First-principles data

A complex of a Ga-for-Zr substitution and a N-for-O substitution in monoclinic zirconium(IV) oxide (charge -1, spin 1/2, on the O site with 3 Zr at a mean 2.09 Å, about C1 symmetry, nucleus: O with 3 Zr at 2.04 to 2.17 Å, 2.96 Å from the atom with the most spin) was studied in DD-PBE0 on HSE06 geometries (remark: this charge is never the stable one), where its isotropic ¹⁷O hyperfine coupling a equals -5.03 MHz, its axial ¹⁷O hyperfine coupling b (A∥ = a + 2b) equals -3.74 MHz, its quadrupole coupling eQVzz/h of ¹⁷O equals -0.61 MHz and its net spin on the atom (in its Voronoi cell) equals 0.023 electrons.

A complex of an Al-for-Ti substitution and an O-site vacancy in tetragonal strontium titanium trioxide (charge +2, spin 1/2, on the O site with 4 Sr and 2 Ti at a mean 2.49 Å, about C1 symmetry, nucleus: O with 2 Ti at 1.93 to 2.00 Å and 3 Sr at 2.60 to 2.81 Å, 2.89 Å from the atom with the most spin, mean of 2 alike) was studied in PBEsol on HSE06 geometries (remark: some of the distortion may be the host's own), where its isotropic ¹⁷O hyperfine coupling a equals -3.84 MHz, its axial ¹⁷O hyperfine coupling b (A∥ = a + 2b) equals -5.86 MHz, its quadrupole coupling eQVzz/h of ¹⁷O equals -0.90 MHz and its net spin on the atom (in its Voronoi cell) equals 0.037 electrons.

Sc on Mg's site next to Sc on Mg's site in MgO [Fm-3m] (charge 0, spin 1, about D2h symmetry, nucleus: O with 6 Mg at 2.08 to 2.11 Å, 4.67 Å from the atom with the most spin, mean of 4 alike) was studied in HSE, where its isotropic ¹⁷O hyperfine coupling a equals -0.42 MHz, its axial ¹⁷O hyperfine coupling b (A∥ = a + 2b) equals -0.12 MHz, its quadrupole coupling eQVzz/h of ¹⁷O equals 0.16 MHz, its field-gradient asymmetry η equals 0.26 and its net spin on the atom (in its Voronoi cell) equals 0.001 electrons.

Within PBEsol on HSE06 geometries, a complex of a Hf-for-Si substitution and interstitial O in low quartz (silicon(IV) oxide) (charge +2, spin 1, about C1 symmetry, nucleus: O with 2 Si at 1.61 to 1.62 Å, 2.57 Å from the atom with the most spin) is found to have an isotropic ¹⁷O hyperfine coupling a of -2.42 MHz, an axial ¹⁷O hyperfine coupling b (A∥ = a + 2b) of -2.26 MHz, a quadrupole coupling eQVzz/h of ¹⁷O of -4.98 MHz and a net spin on the atom (in its Voronoi cell) of 0.025 electrons.

Within HSE, a complex of an Al-for-Zr substitution and a N-for-O substitution in ordered Hf0.5Zr0.5O2 [Pc] (polar orthorhombic phase, Hf and Zr in alternate (001) planes, charge +1, spin 1/2, on the O site with 1 Hf and 2 Zr at a mean 2.11 Å, about C1 symmetry, nucleus: O with 2 Hf at 2.03 to 2.13 Å and 1 Zr at 2.11 Å, 2.61 Å from the atom with the most spin) is found to have an isotropic ¹⁷O hyperfine coupling a of -8.32 MHz, an axial ¹⁷O hyperfine coupling b (A∥ = a + 2b) of -4.79 MHz, a quadrupole coupling eQVzz/h of ¹⁷O of 1.70 MHz, a field-gradient asymmetry η of 0.20, a net spin on the atom (in its Voronoi cell) of 0.027 electrons and a net s spin on the atom (in its PAW sphere) of 0.001 electrons.

Within r2SCAN on HSE06 geometries, a complex of a N-for-O substitution and the H interstitial in cubic yttrium sesquioxide (charge +1, spin 1/2, about C1 symmetry, nucleus: O with 4 Y at 2.25 to 2.34 Å, 3.02 Å from the atom with the most spin) (remark: this charge is never the stable one; in a test radical the isotropic part was over 25% off the all-electron value) is found to have an isotropic ¹⁷O hyperfine coupling a of -3.08 MHz and an axial ¹⁷O hyperfine coupling b (A∥ = a + 2b) of -3.23 MHz.

Within PBEsol on HSE06 geometries, Mg on Al's site next to Si on Al's site in θ-Al2O3 [C2/m] (charge -1, spin 1/2, on the Al site with 4 O at a mean 1.77 Å and the Al site with 6 O at a mean 1.93 Å, about C1 symmetry, nucleus: O with 1 Si at 1.71 Å and 2 Al at 1.82 to 1.84 Å, 1.71 Å from the atom with the most spin) (remark: this charge is never the stable one) is found to have an isotropic ¹⁷O hyperfine coupling a of -155 MHz, an axial ¹⁷O hyperfine coupling b (A∥ = a + 2b) of -13.3 MHz, a quadrupole coupling eQVzz/h of ¹⁷O of 3.73 MHz and a net spin on the atom (in its Voronoi cell) of 0.096 electrons.

Within DD-PBE0 on HSE06 geometries, a Pd-for-Ti substitution in rutile titanium(IV) oxide (charge -2, spin 1, about D2h symmetry, nucleus: O with 2 Ti at 1.86 Å and 1 Pd at 2.10 Å, 2.1 Å from the atom with the most spin, mean of 2 alike) is found to have an isotropic ¹⁷O hyperfine coupling a of -36.4 MHz, an axial ¹⁷O hyperfine coupling b (A∥ = a + 2b) of -3.43 MHz, a quadrupole coupling eQVzz/h of ¹⁷O of -2.99 MHz and a net spin on the atom (in its Voronoi cell) of 0.051 electrons.